LAK on r²SCAN geometries run on amorphous In-Zn oxide (In:Zn = 1:2), O atom (neighbours Zn at 1.91 Å (which has 4 O), Zn at 1.93 Å (4 O), In at 2.03 Å (4 O); 2.35 Å from the defect) at interstitial H (charge 0; as H on metal; nearest metals Zn at 1.8 Å, Zn at 1.8 Å, In at 3.0 Å, In at 3.1 Å and Zn at 3.2 Å) (remark: a learned potential made the glass; the structure isn't a minimum in HSE06; this form is never the stable one in HSE06) finished: spin-up minus spin-down s-electron count in the atomic PAW sphere = 0.006 electrons, p component of the local spin magnetization in the PAW sphere = 0.103 electrons
r2SCAN run on amorphous InGaZnO4, O atom (neighbours Ga at 1.85 Å (which has 3 O), Zn at 1.92 Å (5 O), In at 2.14 Å (5 O), Zn at 2.16 Å (4 O); 2.58 Å from the defect) at an O vacancy (charge +1; the missing O was bonded to 1 In, 1 Ga and 2 Zn; nearest metals Ga at 1.8 Å, Zn at 2.1 Å, Zn at 2.1 Å, In at 2.7 Å and In at 3.2 Å) (remark: a learned potential made the glass; this form is never the stable one in HSE06) finished: spin-up minus spin-down s-electron count in the atomic PAW sphere = 0.005 electrons, p component of the local spin magnetization in the PAW sphere = 0.043 electrons
HSE06 on r²SCAN geometries run on amorphous Ga-Zn oxide (Ga:Zn = 5:1), O atom (neighbours Ga at 1.82 Å (which has 4 O), Ga at 1.90 Å (3 O), Ga at 1.95 Å (5 O); 3.29 Å from the defect) at an O vacancy holding one H (charge 0; as H on metal; the missing O was bonded to 2 Ga and 1 Zn; nearest metals Ga at 1.9 Å, Ga at 2.0 Å, Zn at 2.3 Å, Ga at 3.2 Å and Ga at 3.3 Å) (remark: a learned potential made the glass; it may ionize in a larger cell; this form is never the stable one in HSE06) finished: spin-up minus spin-down s-electron count in the atomic PAW sphere = 0.006 electrons, p component of the local spin magnetization in the PAW sphere = 0.041 electrons
LAK on r²SCAN geometries run on In-Ga-Zn oxide (amorphous, 5:1:6 metal atomic ratio), In atom (neighbours O at 2.10, 2.12, 2.13, 2.19 and 2.21 Å; nearest metal Zn at 2.97 Å; 4.06 Å from the defect) at an O vacancy (charge +1; the missing O was bonded to 1 In, 1 Ga and 2 Zn; nearest metals Ga at 1.9 Å, In at 2.0 Å, Zn at 2.0 Å, Zn at 2.8 Å and Zn at 2.9 Å) (remark: a learned potential made the glass; it may ionize in a larger cell; this form is never the stable one in HSE06) finished: spin-up minus spin-down s-electron count in the atomic PAW sphere = 0.003 electrons, p component of the local spin magnetization in the PAW sphere = 0.001 electrons, d-projected spin population within the atomic PAW sphere = 0.000 electrons